{"compound": "LiTaRu2", "space_group": "Fm-3m", "method": "r2SCAN", "net magnetic moment μ [μ_B/atom]": 0.00}
{"compound": "KMgNiF7", "space_group": "C2/m", "method": "r2SCAN", "calculated direct band gap [eV]": 2.04}
{"compound": "Au3RhCl6", "space_group": "C2/m, #12", "method": "r2SCAN+rVV10", "E_form [eV atom⁻¹]": -0.55}
{"compound": "Lu3CN", "space_group": "C2/m, #12", "method": "HSE06", "ρ [g cm⁻³]": 10.37, "decomposition energy (negative if stable) [meV per atom]": 36}